At the r2SCAN meta-GGA level, TiCuSn (P63mc) shows a net magnetization of 0.00 μB/atom.

According to HSE06 hybrid DFT, interstitial O in hexagonal InGaO3 (P63/mmc) has a (2+/+) level relative to the valence band maximum of 0.65 eV, a (2+/+) level's depth below the conduction band minimum of 2.63 eV, a (+/0) level relative to the valence band maximum of 1.07 eV, a (+/0) level's depth below the conduction band minimum of 2.21 eV, a (0/2-) level relative to the valence band maximum of 2.74 eV and a (0/2-) level's depth below the conduction band minimum of 0.54 eV.

According to r²SCAN+rVV10 with HSE06 band edges, Ho on Bi's site in Rb3Ac2BiS6 (C2/m) (in the growth that favours it most) has an E$_{form}$ at the VBM (q = 0) of 0.25 eV, an E$_{form}$ at the VBM (q = -1) of 4.07 eV and an E$_{form}$ at the VBM (q = -2) of 8.12 eV.

According to r2SCAN meta-GGA, a (0 0 1)-oriented Ba$_3$TaO$_6$ surface (C2/m) (terminated by a half-occupied layer of O over Ba) has an E$_{vac}$ − E$_F$ of 4.25 eV.